DFT results

## reaction Ru(dmbd)(CO)3* + O* → Ru(CO)3* + CH3C(CH2)C(CH2)(CH3)O* on Ru(10-11), dmbd: 2,3-dimethylbutadiene
harmonic transition-state theory on rev-vdW-DF2 results
remark: this method missed its lab check on barriers; a much lower path may exist
log10(kf/s⁻¹) at 200 °C, per site at unit coverages: -9.8
log10(kf/s⁻¹) at 300 °C, per site at unit coverages: -5.6
log10(kf/s⁻¹) at 400 °C, per site at unit coverages: -2.6

## bond scission of adsorbed Mo(OH) that gives MoO* and H* on molybdenum (321)
harmonic transition-state theory on rev-vdW-DF2 results
remark: this method missed its lab check on barriers
log10(k1/s⁻¹), forward step, T = 200 °C: 5.5
log10(k1/s⁻¹), forward step, T = 300 °C: 6.9
log10(k1/s⁻¹), forward step, T = 400 °C: 7.8
log₁₀(k_−1/s⁻¹), reverse step, per site with θ = 1 for each reacting adsorbate, T = 300 °C: -4.1